Calculated properties

compound  space group  functional  CBM effective mass [m_0]
SnZn3S4  P-43m  HSE06  0.40